Formula & Symmetry & System & Functional & Remark & Result \\
\hline
hydroxylated m-HfO$_{2}$($\bar{1}$11) (2.3 terminal OH nm⁻², 2.3 bridging OH nm⁻²) & - & reaction O-H* + O-Ti(OiPr)3* → (O)2Ti(OiPr)2* + iPrOH (later ligand exchange; following O-H* + Ti(OiPr)4 → O-Ti(OiPr)3* + iPrOH; the grafted Ti is bonded to two O of the surface), 1.31 nm² supercell & r²SCAN+rVV10 & - & ZPE contribution to the activation energy -0.08 eV; zero-point vibrational energy (ZPVE) correction to the reaction energy for forming the separated products -0.04 eV \\
nickel at the coincidence-lattice interface of rhodium (111) with the tantalum-terminated (0001) face of WC-type TaN & - & substituting on the most compressed Rh site, one solute atom per 1.00 nm², matched at 16:13 surface cells, rotated by 13.9°, TaN strained by 1.5% and 1.5% & r²SCAN & not checked against measurements; an idealized interface, with no sites tried inside the TaN & segregation energy relative to a substitutional site in bulk Rh (negative = favorable segregation) -0.12 eV \\
non-crystalline In–Ga–Zn oxide with [In]:[Ga]:[Zn] = 2:3:1 & - & O atom (bonded to 2 In, 1 Ga and 1 Zn at 2.02 to 2.37 Å), melt-quench model no. 6, without defects & HSE06 on r²SCAN geometries & such values missed their lab check; a learned potential made the glass & ¹⁷O quadrupolar coupling constant C_Q -0.48 MHz \\
the reaction AlClI2* → AlClI* + I* on Al-terminated D023-ZrAl3(110) & - & - & harmonic transition-state theory on optB88-vdW//rev-vdW-DF2 & the same calculation in rev-vdW-DF2 missed its lab check on barriers; the saddle is mainly another motion than the bond's breaking & log10(k$_{1}$/s⁻¹), forward step, T = 200 °C 12.0; log10(k$_{1}$/s⁻¹), forward step, T = 300 °C 12.1; log10(k$_{1}$/s⁻¹), forward step, T = 400 °C 12.1; log10 of the reverse rate constant in s⁻¹ at 300 °C, per site at unit coverages 10.4; log10 of the reactive sticking probability at 300 °C 0.0 \\
cubic nickel disilicide & #225 & $\mathrm{Y_{Si}}$ defect, element-rich limits at μ$_{i}$ = μ$_{i}$(pure element) or where a vacancy formation energy reaches zero, other compounds neglected & RPBE on r²SCAN geometries & not checked against measurements & Y impurity formation energy in the Ni-rich limit, referenced to bulk Y 0.30 eV; Y impurity formation energy in the Si-rich limit, referenced to bulk Y 0.77 eV \\
pristine (010) facet of β-phase Ga$_{2}$O$_{3}$ & - & Cl atom (bonded to Hf, and to Ga of the surface) of intact adsorbed HfCl4, adsorbate coverage of 0.73 per nm² & HSE06 ΔSCF on r²SCAN+rVV10 geometries & not checked against measurements; the surface is metastable, as it has a lower form; at best metastable, as a reacted form is lower; a bond of the surface opens & Cl 2p3/2 binding energy shift relative to Cl bonded to Hf in gas-phase HfCl$_{4}$ -0.85 eV \\
zinc-blende GaP & F-43m & Sb on Ga's site, charge -1, spin 1/2, about C3v symmetry, nucleus: P with 4 Ga at 2.36 to 2.37 Å, 3.85 Å from the atom with the most spin, mean of 3 alike & HSE & the isotropic part lacks core polarization & weakest principal phosphorus-31 hyperfine coupling 50.1 MHz; middle principal phosphorus-31 HFC value by magnitude 50.2 MHz; ³¹P principal hyperfine coupling constant (largest in magnitude) 56.0 MHz \\
wurtzite zinc monoxide & - & nearest-neighbor $\mathrm{Cu_{Zn}}$–$\mathrm{V_{O}}$ pair, charge 0, spin 1/2, about Cs symmetry, nucleus: Zn with 4 O at 1.96 to 2.00 Å, 3.22 Å from the atom with the most spin, mean of 2 alike & DD-PBE0 on HSE06 geometries & this charge is never the stable one & ⁶⁷Zn quadrupolar coupling constant C$_{Q}$ -4.55 MHz; Voronoi atomic spin population ρ 0.001 electrons \\